| compound | symmetry | system | theory | result |
|---|---|---|---|---|
| Cu3Al | P63/mmc, hexagonal | - | LAK | DOS near E_F (about ±0.2 eV) 0.288 states/eV per atom |
| Ag2Au | I4/mmm | +3% biaxial strain in the (001) plane, other dimensions held | HSEsol+SOC | calculated band-gap energy 0.0 eV |
| Sc2ZnAg | Fm-3m, cubic | - | rVV10 | DOS near E_F (about ±0.2 eV) 1.049 states/eV per atom; mean Fermi speed 3.216 10⁵ m/s |
| Hf4Ru | I4/m | - | PET-MAD-S 1.6 (machine-learned potential) | B_0 109 GPa |
| Ti3SeS5 | P31m, trigonal | - | rVV10 | enthalpy of formation -1.4 eV per atom |
| YInS2 | R-3m | - | DFT-PBEsol | lowest optical-branch frequency at the BZ center (negative for an imaginary mode) 45.53 cm^-1; average electronic part of the relative permittivity 8.894; average linear thermal expansion coefficient at 300 K 21.23 ppm/K; in-plane (⊥ c) coefficient of linear thermal expansion at 300 K 12.09 ppm/K; linear expansion coefficient α_∥c at 300 K 39.51 ppm/K; Grüneisen γ(300 K) 1.912 |
| BaCdAg2Zn | F222, orthorhombic | - | BEEF-vdW | enthalpy of formation -0.2 eV per atom |
| Cs4BeBi2 | R-3m, rhombohedral | - | DFT-PBEsol | Debye temperature Θ_D from the average sound velocity 89.60 K |